DFT results

Task: estimate the HSE06-D3(BJ)//r²SCAN+rVV10 result for the reaction In(CF3COO)3* → In vacancy + In(CF3COO)3(g) at a top In atom (originally bonded to 6 F) on InF3(01-12) (1.17 nm² cell) (remark: not checked against measurements; a state may be metastable).
Answer: desorption energy of the volatile etch product 3.66 eV

Q: What does rev-vdW-DF2//r²SCAN+rVV10 give for the reaction Cu(N2H4)2* + Cl* → Cu vacancy + CuCl(N2H4)2(g) at a top Cu atom (originally bonded to 3 Cl) on CuCl (110) (surface area of 1.60 nm² per cell) (remark: not checked against measurements; the whole slab distorted, so it may not be the real surface)?
A: The desorption energy of the volatile etch product is 2.31 eV.

Task: estimate the ωB97M-V//r²SCAN+rVV10 result for the reaction Hf(CH3)4* → Hf vacancy + Hf(CH3)4(g) at a top Hf atom (originally bonded to 6 F) on HfF4 (-111) (surface area of 1.78 nm² per cell) (remark: not checked against measurements).
Answer: desorption energy of the volatile etch product 1.56 eV

Task: estimate the rev-vdW-DF2//r²SCAN+rVV10 result for the reaction Sc(OCH3)* + 2 F* → Sc vacancy + ScF2(OCH3)(g) at a top Sc atom (originally bonded to 6 F) on ScF3 (100) facet at its site of sixfold coordination (surface area of 1.62 nm² per cell) (remark: not checked against measurements; includes a rearrangement of the surface; the vacancy's form may be peculiar to r2SCAN+rVV10).
Answer: desorption energy of the volatile etch product 4.47 eV

Task: estimate the RPBE//r²SCAN+rVV10 result for the reaction Al(C2H5)* + 2 F* → Al vacancy + AlF2(C2H5)(g) at a top Al atom (originally bonded to 5 F) on (11-20) face of alpha-AlF3 (surface area of 1.39 nm² per cell) (remark: not checked against measurements).
Answer: desorption energy of the volatile etch product 1.93 eV

Q: What does ωB97M-V//r²SCAN+rVV10 give for the reaction Al(OiPr)3* + 3 H* (on O) → Al vacancy holding 3 H + Al(OiPr)3(g) at a top Al atom (originally bonded to 3 O) on α-Al2O3 (0001), clean surface (surface area of 1.37 nm² per cell) (remark: not checked against measurements)?
A: The desorption energy of the volatile etch product is 7.69 eV.

Q: What does ωB97M-V//r²SCAN+rVV10 give for the reaction Ga(TMEDA)* + 3 F* → GaF3(TMEDA)(g) (TMEDA = tetramethylethylenediamine) at the added Ga atom (originally bonded to 6 F) on GaF3(01-12) with one added GaF3 unit (2.01 nm² cell) (remark: not checked against measurements)?
A: The desorption energy of the volatile etch product is 3.74 eV.

Task: estimate the RPBE//r²SCAN+rVV10 result for the reaction Zr(C2H5)3* + F* → Zr vacancy + ZrF(C2H5)3(g) at a top Zr atom (originally bonded to 6 F) on amorphous ZrF4 model (surface area of 1.39 nm² per cell) (remark: not checked against measurements; one site of one small amorphous model).
Answer: desorption energy of the volatile etch product 0.54 eV